DFT results

r²SCAN predicts that the (1-10) surface of Be8Cd8Sn16BiP31 (space group P1) has a surface formation energy of 0.78 J/m2.
r²SCAN+rVV10 gives a (11-26) slab of rhombohedral NaOCN (space group #160) a surface formation energy of 0.46 J/m2.
r²SCAN predicts that a (111) slab of tetragonal TiZnAl2 (space group #123) has a surface formation energy of 1.65 J/m2.
r²SCAN predicts that a (01-11) slab of trigonal NaCaLuF6 (space group #143) has a surface formation energy of 0.71 J/m2.
r²SCAN predicts that a (11-1) slab of triclinic La7Cu16CoO32 (space group #1) has a surface formation energy of 1.31 J/m2.
PBEsol predicts that the (11-22) surface of Sr5Bi3 (space group P63/mcm) has a surface formation energy of 0.55 J/m2.
r²SCAN predicts that a (131) slab of triclinic Pd13Si2 (space group #2) has a surface formation energy of 1.51 J/m2.
r²SCAN gives a (10-14) slab of rhombohedral Sr2SbCl (space group #166) a surface formation energy of 0.35 J/m2.
r²SCAN gives the (11-1) surface of Cd7ZnIn16Br32 (space group C2/m) a surface formation energy of 0.11 J/m2.
r²SCAN+rVV10 gives a (101) slab of K2NiF4-type Ca2GeO4 a surface formation energy of 1.46 J/m2.
r²SCAN gives a (011) slab of mullite-type Al5O6(BO3) (remark: may be polar) a surface formation energy of 1.64 J/m2.
r²SCAN gives a (21-31) slab of rhombohedral Pd12Cu6Ga (space group #148) a surface formation energy of 1.62 J/m2.
r²SCAN+rVV10 gives a (11-2) slab of monoclinic Pb6Se5 (space group #12) a surface formation energy of 0.40 J/m2.
r²SCAN predicts that a (211) slab of pyrite IrO2 has a surface formation energy of 2.14 J/m2.
r²SCAN gives a (110) slab of tetragonal Rb3YF6 (space group #139) (remark: perhaps lowered by a distortion) a surface formation energy of 0.11 J/m2.
r²SCAN gives a (010) slab of triclinic La2W19O57 (space group #2) a surface formation energy of 1.07 J/m2.
r²SCAN predicts that a (111) slab of monoclinic Pb2VO2(SeO3)2Cl (space group #4) has a surface formation energy of 0.33 J/m2.
r²SCAN predicts that a (30-1) slab of monoclinic Zn2Si2AsP3 (space group #5) has a surface formation energy of 0.95 J/m2.
PBEsol predicts that the (010) surface of Ba8Sr7Bi8In8IrO48 (space group P1) has a surface formation energy of 0.86 J/m2.
r²SCAN gives a (121) slab of tetragonal MnRh4 (space group #87) a surface formation energy of 2.06 J/m2.
r²SCAN predicts that a (101) slab of tetragonal ZrTa2Al4 (space group #139) has a surface formation energy of 2.04 J/m2.
r²SCAN predicts that a (11-1) slab of monoclinic Cs2SiS3 (space group #12) has a surface formation energy of 0.15 J/m2.
PBEsol predicts that the (101) surface of CaPt4Ga2 (space group P42/mnm) has a surface formation energy of 1.57 J/m2.
r²SCAN predicts that a (10-11) slab of WC-type HfS (space group #187) has a surface formation energy of 1.76 J/m2.
r²SCAN gives the (112) surface of Fe4AlSi3 (space group P4/mmm) (no spin) a surface formation energy of 2.41 J/m2.
r²SCAN predicts that the (010) surface of Ag2Au5 (space group C2/c) has a surface formation energy of 0.91 J/m2.
r²SCAN predicts that a (1-11) slab of triclinic PdAl8Si7O28 (space group #1) has a surface formation energy of 1.00 J/m2.
r²SCAN+rVV10 predicts that a (110) slab of cubic pyrochlore Cd2Nb2O7 has a surface formation energy of 1.64 J/m2.
r²SCAN+U+rVV10 predicts that a (311) slab of cubic Ag2MoO4 (space group #227) (remark: may be polar) has a surface formation energy of 0.67 J/m2.
r²SCAN gives a (10-11) slab of trigonal HfCu2P2 (space group #164) a surface formation energy of 0.74 J/m2.
r²SCAN+rVV10 gives the (010) surface of Cs3Y3HgCd2Se9 (space group Cmcm) a surface formation energy of 0.39 J/m2.
r²SCAN+rVV10 predicts that the (0001) surface of PbMgF6 (space group R-3) has a surface formation energy of 0.65 J/m2.